1. amorphous SiO₂ surface with an OH density of 4.1 nm⁻², reaction O-H* + MoCl5 → O-MoCl4* + HCl at a full inhibitor layer of octylphosphonic acid (bound by OctPO3H2 + OH* → PC8H18O3* + H2O; 4.1 per nm²), less one molecule per cell,, 1.45 nm² supercell, gas pressure 10 Pa: transition-state theory on HSE06-D3(BJ)//r2SCAN+rVV10 (remark: not checked against measurements; an unconfirmed saddle; one patch of a glass that a learned potential made; the reference layer relaxed to a lower form; the slab has a lower form; with estimated vibrations) Arrhenius activation energy of the reaction from the adsorbed state (400 °C) 1.24 eV, log10 of the rate constant of the reaction from the adsorbed state in s⁻¹ (400 °C) 2.5, log10 of the reverse rate constant in s⁻¹ (400 °C) 0.1, log10 of the reaction probability per collision (400 °C) -8.6
2. Cu(111) (clean surface), reaction [C4H9S]* + AlHMe2 → Me* + [C4H9S]AlHMe (AlHMe2 = hydridodimethylaluminium) at a full inhibitor layer of butanethiol (bound by BuSH → C4H9S* + ½ H2; 6.1 per nm²), 1.48 nm² supercell, gas pressure 10 Pa: transition-state theory on rev-vdW-DF2//r2SCAN+rVV10 (remark: not checked against measurements; from a constrained structure, not a true saddle; the top may be a constrained point on the way into the layer; with estimated vibrations) Arrhenius activation energy of the reaction from the adsorbed state (250 °C) 2.04 eV, log10 of the rate constant of the reaction from the adsorbed state in s⁻¹ (250 °C) -6.9, log10 of the reaction probability per collision (250 °C) -20.9
3. TiN (100), bare, reaction [C4H9S]* + NiCp2 → C5H5* + [C4H9S]Ni(C5H5) (NiCp2 = bis(cyclopentadienyl)nickel) at a full inhibitor layer of butanethiol (bound by BuSH → C4H9S* + ½ H2; 5.6 per nm²), 1.78 nm² supercell, gas pressure 10 Pa: transition-state theory on r2SCAN+rVV10 (remark: not checked against measurements; from a constrained structure, not a true saddle; the reference layer relaxed to a lower form; with estimated vibrations) Arrhenius activation energy of the reaction from the adsorbed state (250 °C) 5.35 eV, log10 of the prefactor of the reaction from the adsorbed state in s⁻¹ (250 °C) 12.9, log10 of the rate constant of the reaction from the adsorbed state in s⁻¹ (250 °C) -38.6, log10 of the reaction probability per collision (250 °C) -52.6
4. clean (100) surface of Si₀.₅Ge₀.₅ with p(2×2) ordering of buckled dimers, reaction SiCl4 → SiCl3* + Cl*, 1.22 nm² supercell, gas pressure 10 Pa: transition-state theory on optB88-vdW//r2SCAN+rVV10 (remark: r2SCAN+rVV10 missed its lab check on sticking probabilities; a lower path may exist; one random arrangement of the alloy; the saddle covers only part of the step) Arrhenius activation energy of the reaction from the adsorbed state (250 °C) 0.42 eV
5. Ir(111) (clean surface), reaction Ru(EtCp)2 → Ru(EtCp)* + EtCp* (Ru(EtCp)2 = bis(ethylcyclopentadienyl)ruthenium) at a full inhibitor layer of aniline (bound by aniline → aniline*; 1.3 per nm²), 1.59 nm² supercell, gas pressure 10 Pa: transition-state theory on r2SCAN+rVV10 (remark: not checked against measurements; from a constrained structure, not a true saddle; the top may be a constrained point on the way into the layer; with estimated vibrations) Arrhenius activation energy of the reaction from the adsorbed state (250 °C) 0.64 eV, log10 of the prefactor of the reaction from the adsorbed state in s⁻¹ (250 °C) 12.7, log10 of the rate constant of the reaction from the adsorbed state in s⁻¹ (250 °C) 6.5, log10 of the reverse rate constant in s⁻¹ (250 °C) -0.9, log10 of the forward rate per site in s⁻¹, ignoring the reverse reaction (250 °C) 4.0
6. Mo(110), with half a layer of O in threefold hollows (2×1), reaction MoO2Cl2 → MoOCl2* + O* at a full inhibitor layer of aniline (bound by aniline → C6H6N* + ½ H2; 3.9 per nm²), 1.82 nm² cell, gas at 10 Pa: transition-state theory on r2SCAN+rVV10 (remark: not checked against measurements; from a constrained structure, not a true saddle; the top may be a constrained point on the way into the layer; with estimated vibrations) Arrhenius activation energy of the reaction from the adsorbed state (400 °C) 1.07 eV, log10 of the prefactor of the reaction from the adsorbed state in s⁻¹ (400 °C) 11.0, log10 of the rate constant of the reaction from the adsorbed state in s⁻¹ (400 °C) 3.0, log10 of the reverse rate constant in s⁻¹ (400 °C) 4.6, log10 of the forward rate per site in s⁻¹, ignoring the reverse reaction (400 °C) -6.1
7. amorphous HfO₂ surface with an OH density of 6.7 nm⁻², reaction HfCl4 → HfCl3* + Cl* at a full inhibitor layer of 1,2,4-triazole (bound by triazole + OH* → C2H2N3* + H2O; 4.2 per nm²), less one molecule per cell,, 1.19 nm² supercell, gas pressure 10 Pa: transition-state theory on HSE06-D3(BJ)//r2SCAN+rVV10 (remark: not checked against measurements; an unconfirmed saddle; one patch of a glass that a learned potential made; with estimated vibrations) Arrhenius activation energy of the reaction from the adsorbed state (250 °C) 1.07 eV, log10 of the rate constant of the reaction from the adsorbed state in s⁻¹ (250 °C) 2.5, log10 of the reverse rate constant in s⁻¹ (250 °C) 2.0, log10 of the forward rate per site in s⁻¹, ignoring the reverse reaction (250 °C) 2.4
8. bare Pt(111), reaction MoO2Cl2 → MoO2Cl* + Cl* at a full inhibitor layer of acetic acid (bound by AcOH → C2H3O2* + ½ H2; 7.2 per nm²), less one molecule per cell,, 1.67 nm² cell, gas at 10 Pa: transition-state theory on rev-vdW-DF2//r2SCAN+rVV10 (remark: not checked against measurements; an inhibitor lifts off the surface, over an unknown barrier; from a constrained structure, not a true saddle; includes a rearrangement of the surface; the inhibitors move aside, over an unknown barrier; the top may be a constrained point on the way into the layer; with estimated vibrations) Arrhenius activation energy of the reaction from the adsorbed state (400 °C) 0.31 eV, log10 of the rate constant of the reaction from the adsorbed state in s⁻¹ (400 °C) 10.3, log10 of the reverse rate constant in s⁻¹ (400 °C) 10.7, log10 of the forward rate per site in s⁻¹, ignoring the reverse reaction (400 °C) 1.4
9. W(110) (clean surface), reaction HfCpCl3 → Hf(C5H5)Cl2* + Cl* (HfCpCl3 = trichloro(cyclopentadienyl)hafnium) at a full inhibitor layer of aniline (bound by aniline → C6H6N* + ½ H2; 2.7 per nm²), 1.48 nm² supercell, gas pressure 10 Pa: transition-state theory on rev-vdW-DF2//r2SCAN+rVV10 (remark: not checked against measurements; from a constrained structure, not a true saddle; the top may be a constrained point on the way into the layer; with estimated vibrations) Arrhenius activation energy of the reaction from the adsorbed state (250 °C) 0.18 eV, log10 of the rate constant of the reaction from the adsorbed state in s⁻¹ (250 °C) 10.5, log10 of the reverse rate constant in s⁻¹ (250 °C) 11.0, log10 of the forward rate per site in s⁻¹, ignoring the reverse reaction (250 °C) 2.1
10. model native oxide of Mo: a-MoO₃, 4.1 OH nm⁻², reaction C4H12NSi* + H2 → C4H13NSi + H* at a full inhibitor layer of bis(dimethylamino)dimethylsilane (bound by SiMe2(NMe2)2 + H* → SiC4H12N* + C2H7N; 2.0 per nm²), 1.46 nm² supercell, gas pressure 10 Pa: transition-state theory on r2SCAN+rVV10 (remark: this method missed its lab check on layers' densities and losses; from a constrained structure, not a true saddle; one patch of a glass that a learned potential made; with estimated vibrations) Arrhenius activation energy of the reaction from the adsorbed state (250 °C) 1.77 eV, log10 of the prefactor of the reaction from the adsorbed state in s⁻¹ (250 °C) 12.1, log10 of the rate constant of the reaction from the adsorbed state in s⁻¹ (250 °C) -4.9, log10 of the reaction probability per collision (250 °C) -17.6
11. AlN(0001), with NH2 on three in four of the top Al atoms and NH3 on the rest, carrying the product of N-H* + Mo(NMe2)4 → N-Mo(NMe2)3* + HNMe2, reaction Mo(NMe2)3* + H2 → MoH(NMe2)2* + HNMe2, 1.00 nm² supercell, gas pressure 10 Pa: transition-state theory on HSE06-D3(BJ)//r2SCAN+rVV10 (remark: not checked against measurements; the polar slab has an unscreened field; the precursor's own reaction is doubtful; the reference surface relaxed to a lower form) Arrhenius activation energy of the reaction from the adsorbed state (250 °C) 1.21 eV, log10 of the rate constant of the reaction from the adsorbed state in s⁻¹ (250 °C) -1.8, log10 of the reverse rate constant in s⁻¹ (250 °C) 7.8, log10 of the reaction probability per collision (250 °C) -14.1
12. amorphous Al₂O₃ surface with an OH density of 7.2 nm⁻², reaction acetone → acetone* (bound by its C and its O, with one of the surface's OH pulled off it and onto the C in the product's settled form), 1.11 nm² supercell, gas pressure 10 Pa: transition-state theory on ωB97M-V//r2SCAN+rVV10 (remark: r2SCAN+rVV10 missed its lab check on sticking probabilities; a lower path may exist; includes a surface proton's move; one patch of a glass that a learned potential made; the slab has a lower form) Arrhenius activation energy of the reaction from the adsorbed state (250 °C) 1.18 eV, log10 of the rate constant of the reaction from the adsorbed state in s⁻¹ (250 °C) 0.6, log10 of the forward rate per site in s⁻¹, ignoring the reverse reaction (250 °C) -3.0
13. Cu2O(100) with 5.6 bridging OH per nm² (a model of copper's native oxide), carrying the product of O-H* + Mo(MeCp)(CO)2(NO) → O-Mo(CO)2(NO)* + MeCpH, reaction Mo(CO)2(NO)* + H2 → MoH(CO)2(NO)* + H* (with that H on an atom that held the fragment), 1.43 nm² supercell, gas pressure 10 Pa: transition-state theory on rev-vdW-DF2//r2SCAN+rVV10 (remark: not checked against measurements) Arrhenius activation energy of the reaction from the adsorbed state (250 °C) 0.98 eV, log10 of the rate constant of the reaction from the adsorbed state in s⁻¹ (250 °C) 3.3, log10 of the reverse rate constant in s⁻¹ (250 °C) 2.7, log10 of the forward rate per site in s⁻¹, ignoring the reverse reaction (250 °C) -6.9
14. disordered RuO2 layer on Ru(0001), with 3.8 OH per nm² (a model of ruthenium's native oxide), reaction O-H* + Ru(EtCp)2 → O-Ru(EtCp)* + EtCpH (Ru(EtCp)2 = bis(ethylcyclopentadienyl)ruthenium) at a full inhibitor layer of acetylacetone (enol) (bound by Hacac + OH* → C5H7O2* + H2O; 2.5 per nm²), 1.57 nm² cell, gas at 10 Pa: transition-state theory on r2SCAN+rVV10 (remark: not checked against measurements; one patch of a glass that a learned potential made; with estimated vibrations) Arrhenius activation energy of the reaction from the adsorbed state (250 °C) 3.64 eV, log10 of the prefactor of the reaction from the adsorbed state in s⁻¹ (250 °C) 12.6, log10 of the rate constant of the reaction from the adsorbed state in s⁻¹ (250 °C) -22.4, log10 of the reverse rate constant in s⁻¹ (250 °C) 8.1, log10 of the reaction probability per collision (250 °C) -28.6
15. Ru(0001) (clean surface), reaction Ru(EtCp)2 → C14H17Ru* + H* (by C-H scission; Ru(EtCp)2 = bis(ethylcyclopentadienyl)ruthenium) at a full inhibitor layer of (tert-butyl)(dimethylamino)dimethylsilane (bound by SiMe2(tBu)(NMe2) → SiC8H20N* + ½ H2; 1.9 per nm²), 1.57 nm² supercell, gas pressure 10 Pa: transition-state theory on rev-vdW-DF2//r2SCAN+rVV10 (remark: not checked against measurements; an unconfirmed saddle; the inhibitors move aside, over an unknown barrier; with estimated vibrations) Arrhenius activation energy of the reaction from the adsorbed state (250 °C) 1.86 eV, log10 of the rate constant of the reaction from the adsorbed state in s⁻¹ (250 °C) -5.1, log10 of the reverse rate constant in s⁻¹ (250 °C) 7.1, log10 of the reaction probability per collision (250 °C) -17.2
16. amorphous Si3N4 with 4.3 NH2 and 4.3 NH per nm², reaction [C8H17O3P]H* + Hf(NMe2)4 → [C8H17O3P]Hf(NMe2)3* + HNMe2 (Hf(NMe2)4 = tetrakis(dimethylamido)hafnium) at a full inhibitor layer of octylphosphonic acid (bound by OctPO3H2 + NH2* → PC8H18O3* + NH3; 4.3 per nm²), less one molecule per cell,, 1.16 nm² cell, gas at 10 Pa: transition-state theory on optB88-vdW//r2SCAN+rVV10 (remark: not checked against measurements; from a constrained structure, not a true saddle; its edge-sharing tetrahedra may be unusually reactive; one patch of a glass that a learned potential made; the reference layer relaxed to a lower form; the slab has a lower form; with estimated vibrations) Arrhenius activation energy of the reaction from the adsorbed state (250 °C) 1.14 eV, log10 of the rate constant of the reaction from the adsorbed state in s⁻¹ (250 °C) -2.5, log10 of the reverse rate constant in s⁻¹ (250 °C) 4.8, log10 of the reaction probability per collision (250 °C) -13.7
17. GaN(0001), with OH on three in four of the top Ga atoms and H2O on the rest, reaction O-H* + Hf(NMe2)4 → O-Hf(NMe2)3* + HNMe2 (with further changes of bonds; Hf(NMe2)4 = tetrakis(dimethylamido)hafnium), 1.05 nm² cell, gas at 10 Pa: transition-state theory on rev-vdW-DF2//r2SCAN+rVV10 (remark: this method missed its lab check on sticking probabilities; a lower path may exist; a lower, reacted state exists; the polar slab has an unscreened field; the slab has a lower form) Arrhenius activation energy of the reaction from the adsorbed state (250 °C) 0.24 eV, log10 of the rate constant of the reaction from the adsorbed state in s⁻¹ (250 °C) 10.4, log10 of the reaction probability per collision (250 °C) -5.6
18. Si(100)-(2×1), with one H on each dimer atom, carrying the product of MoOCl4 → MoOCl3* + Cl* (opening one of the surface's Si-Si bonds), reaction MoCl3(μ-O)* + H2 → MoHCl2(μ-O)* + HCl, 1.18 nm² cell, gas at 10 Pa: transition-state theory on r2SCAN+rVV10 (remark: not checked against measurements; a lower path may exist; the precursor's own reaction is doubtful) Arrhenius activation energy of the reaction from the adsorbed state (250 °C) 0.89 eV, log10 of the prefactor of the reaction from the adsorbed state in s⁻¹ (250 °C) 10.0, log10 of the rate constant of the reaction from the adsorbed state in s⁻¹ (250 °C) 1.4, log10 of the reaction probability per collision (250 °C) -11.6